Computed values

1. reaction Cu(P(CH3)3)(acac)* → Cu(acac)* + P(CH3)3* on Al-terminated θ-CuAl2(001) precovered with 5.5 CH3 per nm², 1.83 nm² cell, acac: acetylacetonate: harmonic transition-state theory on optB88-vdW//rev-vdW-DF2 (remark: the same calculation in rev-vdW-DF2 missed its lab check on clean surfaces' barriers; the saddle has no imaginary mode on a rigid slab; the surface itself rearranges; the layer rearranges into a higher form than its reference, and a lower one may exist; may be too fast, as any rise to the separated fragments isn't counted; further bonds break past the saddle) log₁₀ of the reaction probability per gas-surface collision at 300 °C, without blocking by the layer 0.0
2. B1 magnesium monoxide, rhodium incorporated on the magnesium sublattice, lowest-energy configuration for each charge state: DFT (r2SCAN) (remark: not checked against measurements) relaxation volume in charge state 0 4.0 Å^3
3. O vacancy filled by one H in amorphous In-Ga-Sn oxide, In:Ga:Sn atomic ratio 1:1:1, charge -1, H coordinated by 2 Ga (1.67 Å, 1.76 Å), nearest-neighbour O of H at 2.30 Å: DFT (r2SCAN) (remark: a learned potential made the glass; this method's wavenumbers just missed their lab check) highest-frequency H vibrational mode (harmonic) 1759 cm⁻¹, Bader charge of H -0.49 e
4. monoclinic hafnium(IV) oxide, nickel incorporated on the hafnium sublattice, q = -2, 2 unpaired e⁻, directional avg., excl. free-carrier scattering: r²SCAN + T-matrix and Boltzmann transport (remark: this method missed its lab check on dopants that give free carriers; the defect's scattering is probably a little low; leaves out scattering by the defect's spin or reorientation; the host's anharmonic force constants fit less well than usual) number density of defects degrading the 300 K lattice thermal conductivity by 10% 6.2e+19 per cm³, number density of defects degrading the 300 K lattice thermal conductivity by 50% 9.3e+20 per cm³
5. Co(iPr-dad)2 adsorbed on Co/Si-terminated CoSi(100) precovered with 3.8 I per nm², 1.56 nm² cell, iPr-dad: 1,4-diisopropyl-1,4-diazabutadiene: r²SCAN+rVV10//rev-vdW-DF2 (remark: the same calculation in rev-vdW-DF2 missed its lab check on clean surfaces; the energy of spin polarization is rev-vdW-DF2's; the search may have missed a lower arrangement of the layer; the slab's lower magnetic state isn't used; it binds differently on the clean surface) E_ads − E_ads(clean surface), positive if weaker -0.12 eV
6. interstitial H near the interface of HfO2 on Si(001), 0.7 Å into the amorphous HfO2 from interface 1, the upper (001) face of Si against HfO2, bonded to 1 O at charge +1, bonded to 1 Hf + 1 Si at charge -1: HISS (remark: one site in one model; shallow levels aren't counted; its depth differs with its charge) charge state stable for all Fermi levels in the Si band gap 1 e
7. dissociation of adsorbed RuCl4 into adsorbed RuCl3 and Cl on O-precovered Ru(0001) (9.8 O atoms per nm²), slab area 1.02 × 10⁻¹⁴ cm² per cell: harmonic transition-state theory on optB88-vdW//rev-vdW-DF2 (remark: the same calculation in rev-vdW-DF2 missed its lab check on clean surfaces' barriers; may be too fast, as any rise to the separated fragments isn't counted) log10 of the forward rate constant in s⁻¹ at 200 °C 8.8, log10 of the forward rate constant in s⁻¹ at 300 °C 9.6, log10 of the forward rate constant in s⁻¹ at 400 °C 10.2, log₁₀ of the reaction probability per gas-surface collision at 300 °C, without blocking by the layer 0.0
8. (111) face of bare platinum, ordered monolayer of the phosphonic acid C18H39O3P (R-PO(OH)2 → RPO3* + H2, R = octadecyl), coverage 4.28 molecules nm⁻², 2 per surface cell: rev-vdW-DF2 (remark: not checked against measurements) per-molecule reaction energy ΔE_r (from the uncoated surface and gaseous reactant, ΔE_r < 0 favorable) -1.32 eV, grafting energy per unit area from the vapour onto the ungrafted surface (negative = favourable) -5.6 eV/nm², bare-substrate work function 5.98 eV